Computed values

We ran GGA-PBEsol on monoclinic (P21/c) Hf0.5Zr0.5O2 with Al on 12.5% of the cation sites and Mo on 6.25% of the cation sites (stress-free, one quasi-random Hf13Zr13Al4Mo2O64 cell) and found that its average low-frequency dielectric constant at constant strain is 23.0, its lowest principal static dielectric constant at constant strain is 16.4, its intermediate principal static dielectric constant at constant strain is 21.4 and its maximum principal static dielectric constant, strain-clamped is 31.3.
We ran GGA-PBEsol on the polar Pca2₁ phase of Hf₀.₅Zr₀.₅O₂ with 3.12 cat.% Ca and 3.12 cat.% W (zero stress, one Hf₁₅Zr₁₅CaWO₆₄ special quasirandom structure (SQS)) and found that its average low-frequency dielectric constant at constant strain is 25.0, its static dielectric constant along the long a axis at fixed strain is 22.0, its κ along b (static, fixed strain) is 27.4 and its static dielectric constant along the polar c axis at fixed strain is 25.7.
When tetragonal P42/nmc Hf₀.₅Zr₀.₅O₂ co-doped with La on 6.25% of cation sites and H on 3.12% of anion sites (zero stress, one Hf₁₅Zr₁₅La₂O₆₂H₂ special quasirandom structure (SQS)) is calculated with HSE06 hybrid DFT (remark: the same calculation in r2SCAN+rVV10 missed its lab check; the tetragonal cell is distorted, and is tetragonal only on average; linear only in small fields), the average low-frequency dielectric constant at constant strain is 51.3, the lowest principal static dielectric constant at constant strain is 23.4, the intermediate principal static dielectric constant at constant strain is 54.0 and the maximum principal static dielectric constant, strain-clamped is 76.4.
When perovskite SrHfO₃:Na,F (1 Na_Sr + 1 F_O per 8 f.u.) (0 K clamped monodomain response, lowest-energy atomic arrangement found, zero-stress geometry in Pm, axes a_pc ≤ b_pc ≤ c_pc) is calculated with r2SCAN+rVV10 with PBEsol's Born charges and ε∞ (remark: this method missed its lab check; its force constants are noisier than usual), the orientationally averaged static dielectric constant is 26.3, the static ε_r (E ∥ a) is 26.1, the b-axis static dielectric constant is 27.3 and the static relative permittivity along the c axis is 25.5.
We ran DFT-LDA on Pca21-phase Hf₀.₅Zr₀.₅O₂ doped with 6.25% Gd and 3.12% Ge (cation-site basis) and containing 1.56% compensating O vacancies (O-site basis) (zero stress, one Zr₁₅Hf₁₄Gd₂GeO₆₃ special quasirandom structure (SQS)) and found that its average low-frequency dielectric constant at constant strain is 25.1, its static dielectric constant along the long a axis at fixed strain is 21.2, its κ along b (static, fixed strain) is 26.3 and its static dielectric constant along the polar c axis at fixed strain is 27.7.
We ran r2SCAN meta-GGA on Pca21-phase Hf₀.₅Zr₀.₅O₂ doped with 12.5% Gd and 6.25% Si (cation-site basis) and containing 3.12% compensating O vacancies (O-site basis) (zero stress, one Hf₁₃Zr₁₃Gd₄Si₂O₆₂ special quasirandom structure (SQS)) (remark: a more distorted form of the stress-free polar phase is lower) and found that its average low-frequency dielectric constant at constant strain is 26.3, its static dielectric constant along the long a axis at fixed strain is 21.4, its κ along b (static, fixed strain) is 26.8 and its static dielectric constant along the polar c axis at fixed strain is 30.6.
We ran DFT-LDA on t-phase ZrO₂ (P42/nmc) with 12.5% Sc (cation-site basis) and 3.12% compensating O vacancies (O-site basis) (epitaxially strained to the (001) plane of the polar phase at 0% biaxial strain, in its own lowest-energy orientation, single Zr₂₈Sc₄O₆₂ SQS) (remark: the same calculation in r2SCAN+rVV10 missed its lab check) and found that its average low-frequency dielectric constant at constant strain is 37.3, its static ε^S_33 in the film frame, with the fourfold axis in the film plane is 43.8, its lowest principal static dielectric constant at constant strain is 22.3, its intermediate principal static dielectric constant at constant strain is 41.7 and its maximum principal static dielectric constant, strain-clamped is 47.9.
When yttrium and chlorine co-doped monoclinic ZrO₂ (P21/c) with cation-site and anion-site dopant fractions of 3.12% and 1.56% respectively (zero stress, one Zr₃₁YO₆₃Cl special quasirandom structure (SQS)) is calculated with r2SCAN meta-GGA, the average low-frequency dielectric constant at constant strain is 20.5, the lowest principal static dielectric constant at constant strain is 17.0, the intermediate principal static dielectric constant at constant strain is 21.3 and the maximum principal static dielectric constant, strain-clamped is 23.3.